DFT results

r2SCAN+D3(BJ) run on GaAg₆Au₅ (space group #12), neutral vacant gold site (Va_Au) (next to 6 Ag and 6 Au), 36-atom supercell, referenced to the pure elements finished: ΔEf = 1.0 eV
r²SCAN run on GaCu₂RhSc₄ (space group #166) finished: cell length a = 4.606 Å, unit-cell parameter c = 22.62 Å, mass per unit volume = 5.749 g/cm3, mean NN distance = 2.778 Å, closest atom–atom distance = 2.742 Å
LDA run on Ga₂Ni₂Ca(100) surface (space group #139), film thickness 6.1 Å finished: vacuum work function = 4.1 eV
r²SCAN run on NbRu2Cu (space group P4/mmm), Ag substituting for Ru, 1 in 16 finished: cell length a = 3.949 Å, unit-cell parameter c = 3.616 Å, average distance from the dopant site to its 12 nearest neighbors = 2.763 Å, ΔV/V (per-atom volumes) = 0.747 %
MACE-MPA-0 (machine-learned potential) run on Sn₄Ni₂Ca₃ (space group #12) finished: enthalpy of formation = -0.5 eV atom⁻¹
r²SCAN run on Zn₃Pd₈P₂ (space group #65) finished: cell length a = 7.668 Å, lattice parameter b = 12.78 Å, unit-cell parameter c = 4.057 Å, mass per unit volume = 9.271 g/cm3, mean NN distance = 2.455 Å, closest atom–atom distance = 2.374 Å
LDA run on CoFeLa₂Ge₄ (space group #6) finished: DOS within ~0.4 eV of EF = 0.897 states/eV per atom, highest spin magnetic moment among all atomic sites = 0.000 μB
HSE run on W₃VCN₃(112̄0) surface (space group #156), film thickness 7.1 Å finished: calculated VBM–CBM gap = 0.0 eV
GGA-PBEsol run on Mo3Co3Al2 (space group R32), (10-10) surface, 4.0 Å film finished: DOS within ~0.2 eV of EF = 1.181 states/eV per atom
rev-vdW-DF2 run on TaSiC₂ (space group #160), neutral antisite tantalum on the silicon sublattice (Ta_Si), 28-atom simulation cell finished: DOS within ~0.4 eV of EF = 0.340 states/eV per atom
SCAN run on Sn₂HfS₆ (space group #162), free-standing 2D crystal, 3 layers thick finished: calculated VBM–CBM gap = 1.3 eV
HISS run on CrPd14Te (space group P4/mmm), neutral Pd vacancy (site 3 of 5), 32-atom cell (remark: doubtful) finished: total spin moment per cell = 2.967 μB
GGA-PBEsol run on Ag₁₁Sr₃ (space group #12), potassium-for-strontium substitution (K_Sr) (16-fold site), sublattice concentration 1/6 finished: DOS within ~0.4 eV of EF = 0.332 states/eV per atom
HSE run on Ca2AgGa3Al4 (space group C222), Ge substituting for Ga (4-fold site), 1 in 9 finished: ΔE_sub = 0.2 eV
GGA-PBEsol run on Ta6AlGe (space group Pm-3), In substituting for Ge, 1 in 4 finished: DOS within ~0.4 eV of EF = 1.054 states/eV per atom
optB88-vdW run on Hg₂Cd₄Se₅Te (space group #156), neutral vacant tellurium site (Va_Te), 48-atom supercell, referenced to the pure elements (remark: doubtful: it includes the strain energy of another functional's geometry) finished: ΔEf = 1.7 eV